Simulation summary

β-NaFeO2-type MgSiN<sub>2</sub> (+1.2% uniaxial strain along [100]) was studied in HSE06+BSE, where its n at 589 nm including e–h interaction equals 2.146. Within G0W0+BSE, Na3TeF (Pm-3m) (at 2 GPa) is found to have a n at 589 nm including e–h interaction of 2.160. ilmenite-type SnCaO<sub>3</sub> (-3% uniaxial strain along [11-20], other dimensions held) was studied in HSE06+BSE, where its n at 589 nm including e–h interaction equals 1.994. Within G0W0+BSE, cubic perovskite ZrBaO<sub>3</sub> (+2% uniaxial strain along [001]) is found to have a n at 589 nm including e–h interaction of 2.240. Within HSE06+BSE, rhombohedral Y$_{2}$LuAlO$_{6}$ (R$\bar{3}$) (under biaxial strain of -1% in the (10$\bar{1}$0) plane) is found to have a n at 589 nm including e–h interaction of 2.089. Tl<sub>2</sub>CaI<sub>4</sub> (C2/m) (-3.6% uniaxial strain along [010]) was studied in G0W0+BSE, where its n at 589 nm including e–h interaction equals 2.303. Within HSE06+BSE, AlInS<sub>3</sub> (R3c) (-4.5% uniaxial strain along [0001]) is found to have a n at 589 nm including e–h interaction of 3.029. BaSr3Hf4O12 (P4/mmm) was studied in G0W0+BSE, where its n at 589 nm including e–h interaction equals 2.021. Within HSE06+BSE, AgCuB<sub>2</sub>S<sub>4</sub> (I-4) (+2.4% biaxial strain in the (100) plane) is found to have a n at 589 nm including e–h interaction of 2.885. GaAlN2 (P3m1) was studied in HSE06+BSE, where its n at 589 nm including e–h interaction equals 2.312. Within HSE06+BSE, ordered ZnAl<sub>1.5</sub>Ga<sub>0.5</sub>O<sub>4</sub> (R-3m) is found to have a n at 589 nm including e–h interaction of 1.882. MgB<sub>2</sub>GeN<sub>4</sub> (I-42m) was studied in G0W0+BSE, where its n at 589 nm including e–h interaction equals 2.284. Within HSE06+BSE, Tl<sub>2</sub>H<sub>2</sub>I<sub>3</sub>Br (Fmm2) (+1% biaxial strain in the (001) plane) is found to have a n at 589 nm including e–h interaction of 2.614. Mg<sub>2</sub>SiO<sub>4</sub> (Cmc2<sub>1</sub>) (-1.2% biaxial strain in the (001) plane) was studied in HSE06+BSE, where its n at 589 nm including e–h interaction equals 1.789. Measurements on unstrained Mg2SiO4 (forsterite) find a refractive index of 1.67 (at 589 nm, single value for birefringent crystal). Within HSE06+BSE, ordered MgSi<sub>0.75</sub>Ge<sub>0.25</sub>N<sub>2</sub> (P1) is found to have a n at 589 nm including e–h interaction of 2.204. Within HSE06+BSE, Al<sub>6</sub>N<sub>5</sub>P (P31m) (+2.4% biaxial strain in the (0001) plane, other dimensions held) is found to have a n at 589 nm including e–h interaction of 2.463.